First-principles data

Y2Pd6Sb3 (space group P31m), Sn substitutional on Sb (Sn_Sb), 1 out of 9
functional: GGA-PBEsol
energy of substitution: 0.08 eV

TaNi14Ga (space group P4/mmm), Fe substitutional on Ni (Fe_Ni) (site 1 of 5), 1 out of 28
functional: PET-OMat-S (machine-learned potential)
energy of substitution: -0.53 eV

Sc4RhPt2Pd (space group R-3m), Zn substitutional on Pt (Zn_Pt), 1 out of 8
functional: r2SCAN meta-GGA
energy of substitution: 1.86 eV

TaWSi4 (space group C2/m), Ge substituting for Si (next to 5 Si, 4 Ta and 1 W), 1 in 24
functional: r2SCAN meta-GGA
energy of substitution: 0.60 eV

Ga6P5Sb (space group P3m1), Si substitutional on Ga (Si_Ga) (site 3 of 6), 1 out of 18
functional: r2SCAN meta-GGA
energy of substitution: 1.58 eV

TaNb2Mo3 (space group Cmmm), Mn substitutional on Mo (Mn_Mo) (next to 4 Mo and 4 Nb), 1 out of 12
functional: r2SCAN meta-GGA
energy of substitution: 0.89 eV

SrPdSi (space group P213), Ag substituting for Pd, 1 in 16
functional: SevenNet-0 (machine-learned potential)
energy of substitution: 1.38 eV

Sr2AuGe3 (space group Fmmm), Ag substitutional on Au (Ag_Au), 1 out of 4
functional: PET-OMAD-S (machine-learned potential)
energy of substitution: 0.67 eV

LaZnAl2Si (space group I4mm), Hf substituting for La, 1 in 9
functional: GGA-PBEsol
energy of substitution: 2.40 eV

In2GaAlAs4 (space group I-42m), Si substitutional on Ga (Si_Ga), 1 out of 5
functional: DFT-LDA
remark: doubtful: it includes the strain energy of another functional's geometry
energy of substitution: 1.12 eV

B2 PdAl (space group Pm-3m), Pt substitutional on Pd (Pt_Pd), 1 out of 16
functional: optB86b-vdW
remark: doubtful: it includes the strain energy of another functional's geometry
energy of substitution: -0.22 eV

orthorhombic InS (space group Pnnm), Cr substitutional on S (Cr_S), 1 out of 16
functional: GGA-PBEsol
energy of substitution: 3.93 eV

chalcopyrite CuGaTe2, Mo substitutional on Ga (Mo_Ga), 1 out of 10
functional: HSE06 hybrid DFT
energy of substitution: 2.72 eV

Ni6CuIn5 (space group P-6m2), Ga substituting for In (site 2 of 4), 1 in 15
functional: DFT-LDA
remark: doubtful: it includes the strain energy of another functional's geometry
energy of substitution: -0.44 eV

TaPt9Ga2 (space group P4/mmm), Cd substituting for Ga, 1 in 8
functional: r2SCAN+SOC
remark: doubtful: it includes the strain energy of another functional's geometry
energy of substitution: 0.69 eV

Ca2Zn3Ga4Si (space group C222), In substituting for Ga (site 2 of 3), 1 in 12
functional: GGA-PBEsol
energy of substitution: 0.30 eV

Ba3CaRu2O9 (space group P-3m1), Hf substitutional on Ba (Hf_Ba) (site 1 of 2), 1 out of 6
functional: r2SCAN meta-GGA
remark: doubtful
energy of substitution: -0.45 eV

HfZr2Ga2 (space group P4/mbm), Al substitutional on Ga (Al_Ga), 1 out of 12
functional: GGA-PBEsol
energy of substitution: 0.52 eV

perovskite CsCdF3, Mg substitutional on Cd (Mg_Cd), 1 out of 7
functional: HSE06 hybrid DFT
remark: doubtful: it includes the strain energy of another functional's geometry
energy of substitution: -3.77 eV

Li2CaHfF8 (space group I-4), Zn substitutional on Li (Zn_Li) (site 2 of 2), 1 out of 4
functional: PET-OMat-S (machine-learned potential)
energy of substitution: 4.92 eV

TaPd (space group P4/nmm), Cd substitutional on Ta (Cd_Ta), 1 out of 16
functional: r2SCAN+SOC
remark: doubtful: it includes the strain energy of another functional's geometry
energy of substitution: 0.88 eV

ScCuGa2 (space group P4/mmm), Ti substitutional on Sc (Ti_Sc), 1 out of 8
functional: GGA-PBEsol
energy of substitution: 0.16 eV

PbO2 (space group Pnma), Mn substitutional on Pb (Mn_Pb), 1 out of 8
functional: r2SCAN+rVV10
energy of substitution: -2.24 eV

orthorhombic RuB2, Ga substitutional on Ru (Ga_Ru), 1 out of 8
functional: GGA-PBEsol
energy of substitution: 3.36 eV

Mg2NiO4 (space group Imma), Cu substituting for Ni, 1 in 4
functional: r2SCAN+rVV10
energy of substitution: 1.85 eV

LiC2O2 (space group C2/m), P substitutional on C (P_C) (site 2 of 2), 1 out of 20
functional: PET-OMat-S (machine-learned potential)
energy of substitution: 0.61 eV

LaRhIn2 (space group Cmcm), Fe substitutional on Rh (Fe_Rh), 1 out of 8
functional: HSE06 hybrid DFT
energy of substitution: 3.65 eV

Sr4MgZn3 (space group Pmm2), Zr substituting for Sr (next to 7 Zn), 1 in 16
functional: HSE06 hybrid DFT
energy of substitution: 1.40 eV

Ti5In3 (space group P63/mcm), Cd substituting for In, 1 in 12
functional: GGA-PBEsol
energy of substitution: 0.82 eV

BaAg2GeSe4 (space group I222), Bi substitutional on Se (Bi_Se), 1 out of 16
functional: HSE06 hybrid DFT
remark: doubtful: it includes the strain energy of another functional's geometry
energy of substitution: 2.42 eV

Ga3Al2PAs4 (space group P1), Ge substitutional on As (Ge_As) (site 4 of 4), 1 out of 12
functional: DFT-LDA
remark: doubtful: it includes the strain energy of another functional's geometry
energy of substitution: 1.27 eV

Ta2Si (space group I4/mcm), Pd substitutional on Si (Pd_Si), 1 out of 8
functional: r2SCAN meta-GGA
energy of substitution: 1.36 eV